HSE06-D3(BJ)//r²SCAN+rVV10 predicts that the reaction O-H* + BCl3 → O-BCl2* + HCl on a-Al2O3 (7.2 OH/nm²) (slab cell with a surface area of 1.11 nm²) (remark: r2SCAN+rVV10 missed its lab check on barriers; a lower path may exist; includes a surface proton's move; one patch of a glass that a learned potential made; other bonds change too; the saddle may be that of another motion; the slab has a lower form) has an activation barrier (from the adsorbed state) of 0.68 eV.
r²SCAN-D4/SMD//B3LYP-D4 gives the aqueous cleavage of the Ge-Si bond of GeH3-SiH3 (a cluster model of SiGe) by water (3 further explicit waters, in pure water, an alternative to the lowest path found, direct path with no adduct) (remark: this method missed its lab check; ωB97M-V's barriers for Ge and SiGe are far above those from measured etch rates) a Gibbs energy barrier at 25 °C (largest rise from the reactants or any minimum reached first) of 188.9 kJ/mol.
scalar-relativistic r²SCAN predicts that the Ni–Ag pair (neutral atoms, isolated) (lowest-lying electronic state obtained) has a highest occupied orbital energy (1.3 Å apart) of -4.01 eV, a highest occupied orbital energy (1.4 Å apart) of -4.06 eV, a highest occupied orbital energy (1.5 Å apart) of -3.98 eV, a highest occupied orbital energy (1.6 Å apart) of -3.92 eV, a highest occupied orbital energy (1.8 Å apart) of -3.56 eV and a highest occupied orbital energy (2 Å apart) of -3.80 eV.
PBEsol (partly with r²SCAN force constants) + T-matrix and Boltzmann transport gives Cu on Ga's site in wurtzite GaN (P63mc) (charge -1, 1 unpaired electron, no free-carrier scattering, 1e20 defects/cm³) (remark: the same calculation in r2SCAN missed its lab check on dopants that give free carriers; the defect's scattering is probably a little low; leaves out scattering by the defect's spin or reorientation; sensitive to a small gap between the defect's levels) a mean phonon-defect scattering rate (1 THz) of 19 ns⁻¹, a mean phonon-defect scattering rate (1.5 THz) of 290 ns⁻¹, a mean phonon-defect scattering rate (2 THz) of 180 ns⁻¹, a mean phonon-defect scattering rate (3 THz) of 120 ns⁻¹, a mean phonon-defect scattering rate (4 THz) of 64 ns⁻¹ and a mean phonon-defect scattering rate (6 THz) of 52 ns⁻¹.
optB88-vdW//rev-vdW-DF2 gives the copper dialuminide(310) surface (#140) (outer planes as cut: Al/Al/Al/Al at depths of 0.0/0.1/1.3/1.4 Å, axes: 6.0 × 6.0 × 4.9 Å) (remark: not checked against measurements) a surface energy (at mid-range chemical potentials) of 1.14 J/m2.
B3LYP-D4/C-PCM gives the fourth transition state in the aqueous cleavage of the Si-O bond of Si(OSiH3)F2-OSiH3 (a cluster model of SiO2) by water (helped by NH4⁺) (3 further explicit waters, etchant at 1 mol/L, associative path; at this point: Si-O breaks) a Si-O distance (bond to the leaving group) of 2.280 Å and a magnitude of the imaginary frequency of 152 cm-1.
transition-state theory on r²SCAN+rVV10 predicts that the reaction C6H12BO3* + H* → C6H13BO3 at a full inhibitor layer of pinacolborane (bound by HBpin + H* → BC6H12O2* + H2; 2.8 per nm²) on a-SiO2 (4.1 OH/nm²) (slab cell with a surface area of 1.45 nm²) (remark: this method missed its lab check on layers' densities and losses; one patch of a glass that a learned potential made; the reference surface relaxed to a lower form; the slab has a lower form) has a Arrhenius activation energy of the forward reaction (250 °C) of 1.74 eV, a log10 of the prefactor of the forward reaction in s⁻¹ (250 °C) of 12.4, a log10 of the rate constant of the forward reaction in s⁻¹ (250 °C) of -4.3, a log10 of the reverse rate constant in s⁻¹ (250 °C) of 9.3, a Arrhenius activation energy of desorption of the gaseous product (250 °C) of 0.60 eV and a log10 of the prefactor of desorption of the gaseous product in s⁻¹ (250 °C) of 17.1.
DFT (r2SCAN) gives interstitial H in a non-crystalline In-Ga-Zn mixed oxide (In:Ga:Zn = 4:2:3 by moles of metal) (defect charge -1, H bridging two In at 1.87 and 1.90 Å, H to nearest O 2.79 Å) (remark: a learned potential made the glass; this method's wavenumbers just missed their lab check) a highest harmonic wavenumber of H of 1614 cm-1 and a Bader charge of H of -0.44 e.
transition-state theory on HSE06-D3(BJ)//r²SCAN+rVV10 gives the etch step I(g) → I (on its neighbour Si), with the surface's Si-Si parted (the first reaction of I• near the Si-Si chain bond of (*Si)(*SiH)2SiI) on Si(110) whose top-layer Si atoms each carry one H (A = 1.25 nm² per surface cell) (remark: this method missed its lab check on barriers; a barrierless path may exist; another bond may react more easily; semilocal DFT tends to lower or remove radicals' barriers) a log10 of the rate constant of crossing the barrier in s⁻¹ (from the adsorbed state, 25 °C) of 8.3, a log10 of the rate constant of crossing the barrier in s⁻¹ (from the adsorbed state, 250 °C) of 10.3 and a log10 of the rate constant of crossing the barrier in s⁻¹ (from the adsorbed state, 600 °C) of 11.3.
r²SCAN-D4//ωB97X-D3(BJ) gives gaseous Ga(OH)2 (name: dihydroxogallium) (remark: not checked against measurements) a vertical ionization energy of 8.83 eV, an adiabatic ionization energy of 7.91 eV, a vertical electron affinity of 1.45 eV, an adiabatic electron affinity of 1.93 eV and an anion vertical detachment energy of 2.34 eV.
HSE06 on r²SCAN geometries gives a Ga atom (neighbours O at 1.78, 1.86 and 1.87 Å; nearest metal Ga at 2.88 Å; 1.71 Å from the defect) with the most spin in its sphere at an O vacancy (charge +1; the missing O was bonded to 2 Ga and 1 Zn; nearest metals Ga at 1.7 Å, Ga at 1.7 Å, Zn at 2.2 Å, Zn at 2.7 Å and Zn at 3.6 Å) in Ga-Zn-O in the amorphous phase (Ga:Zn at. ratio 1:2) (remark: not checked against measurements; a learned potential made the glass; this method's Ga and In couplings were 30 to 70% too small in two measured radicals; the isotropic part lacks core polarization; this form is never the stable one in HSE06) an isotropic ⁶⁹Ga hyperfine coupling of 860 MHz, a principal ⁶⁹Ga hyperfine value (smallest in size) of 798 MHz, a principal ⁶⁹Ga hyperfine value (middle in size) of 803 MHz and a principal ⁶⁹Ga hyperfine value (largest in size) of 978 MHz.
hybrid DFT (HSE06) gives an O atom (bonded to 1 Si at 1.64 Å and 1 Hf at 1.96 Å with an angle of 128°; 2.0 Å into the amorphous SiO2 from the SiO2/HfO2 interface nearest the channel's upper face) in a stack of HfO2/SiO2 on a (001)-oriented silicon substrate (remark: one small model of the interface) an intrinsic-atomic-orbital (IAO) charge of O (ground state) of -0.84 e.
ωB97M-V//ωB97X-D3(BJ) predicts that the gas-phase reaction H2O + SiF(OSiH3)3 → HF + Si(OH)(OSiH3)3 (second reactant: a molecular model of a fluoride; surface modeled: silica) has a Eckart tunneling factor at the highest transition state (100 °C) of 1.2, a Eckart tunneling factor at the highest transition state (200 °C) of 1.1, a Eckart tunneling factor at the highest transition state (300 °C) of 1.1 and a Eckart tunneling factor at the highest transition state (400 °C) of 1.
LAK on r²SCAN geometries gives a Ga atom (bonded to 4 O; 3.06 Å from the defect) (the higher in coupling of 2 such) at interstitial H (charge +1; as a hydroxyl; nearest metals Zn at 2.3 Å, Ga at 2.4 Å, Zn at 2.6 Å, Zn at 2.8 Å and Ga at 3.1 Å) in amorphous Ga-Zn oxide (Ga:Zn = 2:1) (remark: such values missed their lab check; a learned potential made the glass) a quadrupole coupling C_Q of ⁷¹Ga of 13.7 MHz.
LAK + Boltzmann transport with a constant mean free path gives titanium monosulfide (#187) (relaxed using the r2SCAN functional) (remark: the same calculation in r2SCAN missed its lab check; a component's sign depends on the scattering that is assumed) an ordinary weak-field Hall coefficient at 295 K (negative if electron-like) (field along a) of 48.4 ×10⁻¹⁰ m³/C, an ordinary weak-field Hall coefficient at 295 K (negative if electron-like) (field along c) of 2.41 ×10⁻¹⁰ m³/C and an ordinary weak-field Hall coefficient at 295 K (negative if electron-like) (averaged over directions) of 33.1 ×10⁻¹⁰ m³/C.
optB88-vdW//rev-vdW-DF2 predicts that HCHO on Si-terminated tetragonal WSi2(112) (remark: the same calculation in rev-vdW-DF2 missed its lab check on binding energies) has a harmonic free energy of adsorption at 10 Pa (200 °C) of -0.56 eV, a harmonic free energy of adsorption at 10 Pa (300 °C) of -0.30 eV and a harmonic free energy of adsorption at 10 Pa (400 °C) of -0.04 eV.
DFT (r2SCAN) gives a Ga atom (bonded to 5 O; 3.70 Å from the defect) at an O vacancy (charge 0; the missing O was bonded to 1 In and 3 Zn; nearest metals In at 1.4 Å, Zn at 1.7 Å, Zn at 2.1 Å, Zn at 2.4 Å and Ga at 3.7 Å) in InGaZnO4 (amorphous, quench rate = 270 K/ps) (remark: such values missed their lab check; a learned potential made the glass) a quadrupole coupling C_Q of ⁷¹Ga of -20.4 MHz and a field-gradient asymmetry η of 0.87.
LAK on r²SCAN geometries predicts that an O atom (bonded to 4 Zn at 1.91 to 2.17 Å) in In-Zn-O in the amorphous phase (In:Zn at. ratio 1:5) (defect-free, melt-quenched sample 2) (remark: such values missed their lab check; a learned potential made the glass) has a quadrupole coupling C_Q of ¹⁷O of 2.37 MHz.
ωB97M-V//ωB97X-D3(BJ) predicts that gaseous Pt(CO)4 (name: tetracarbonylplatinum) has a C 2p share of the extra electron's orbital in the fragmented anion of 64 %, a O 2p share of the extra electron's orbital in the fragmented anion of 24 %, a share of the extra electron's orbital in the fragmented anion that lies outside the free atoms' occupied shells of 13 % and a root-mean-square radius of the extra electron's orbital in the fragmented anion of 2.4 Å.
HISS gives V_O in o-hafnia (#29) (oxygen site having 4 hafnium neighbours, mean distance 2.18 Å, excess of spin-up over spin-down worth 0 μB at charge 0 and 1 μB at charge -1) (remark: such values missed their lab check) a relaxation energy (charge 0, from the geometry of charge -1) of 0.94 eV, a Huang Rhys factor (charge 0, from the geometry of charge -1) of 27, an effective phonon energy (charge 0, along the 0/-1 configuration coordinate) of 27 meV, a relaxation energy (charge -1, from the geometry of charge 0) of 0.84 eV, a Huang Rhys factor (charge -1, from the geometry of charge 0) of 24 and an effective phonon energy (charge -1, along the 0/-1 configuration coordinate) of 26 meV.
ωB97M-V//ωB97X-D3(BJ) gives the gas-phase ion-pair formation e⁻ + MoSCl3 → MoCl3⁺ + S⁻ + e⁻ (remark: not checked against measurements) a thermochemical threshold energy at 0 K of 10.74 eV.
rev-vdW-DF2 predicts that the reaction Si(CH3)3(OC(CF3)(CHC(CF3)(O)))* → hfac* + Si(CH3)3* on Ru(0001) (hfac: hexafluoroacetylacetonate) (remark: not checked against measurements) has a reaction energy (each species adsorbed separately) of -0.01 eV.
rev-vdW-DF2 with HSE06 band edges gives F on O's site in ZrO2 (Pca21) (on the 4a site with 3 Zr + 1 O neighbours at a mean 2.23 Å, with the pure elements as reservoirs) (remark: not checked against measurements) a formation energy with Fermi level in mid gap of -0.81 eV and a most stable charge with Fermi level in mid gap of 1 e.
r²SCAN ΔSCF predicts that an O atom (neighbours Ga at 1.88 Å (which has 5 O), Ga at 1.88 Å (4 O), Ga at 1.97 Å (5 O)) in Ga-Zn-O in the amorphous phase (Ga:Zn at. ratio 5:1) (defect-free, melt-quenched sample 1) (remark: not checked against measurements; a learned potential made the glass) has a core-level O 1s binding-energy shift (relative to its element's mean in the defect-free film) of 0.29 eV.